DFT results

ZnIn2SiAs4 (space group I-42m) | AFQMC on cohesion (with the RPA's size correction) | cohesive energy by AFQMC 3.168 eV per atom | share of the cohesive energy that comes from correlation 51 %
Sr4SbAsO (space group I4mm) | r²SCAN+rVV10 | shear modulus 31 GPa | Young's modulus 77 GPa